Formula & Theory & Remark & Standard deviation over sites of the occupied Kohn-Sham defect level, charge -1, hydroxyl beside two trapped electrons [eV] \\
\hline
a-In-Hf-Zn-O (In:Hf:Zn = 3:1:2) containing an H_i defect & DD-PBE0 & a learned potential made the glass; not checked against measurements; leaves out levels buried in the valence band; some of its traps are shallow in r2SCAN, and may ionise in a larger cell & 0.39 \\
interstitial H in amorphous Ga-Sn-O with an Ga/Sn atomic ratio of 1/1 & HSE06 (relaxed in HSE06) & a learned potential made the glass; not checked against measurements; leaves out levels buried in the valence band; some of its traps are shallow in r2SCAN, and may ionise in a larger cell & 0.35 \\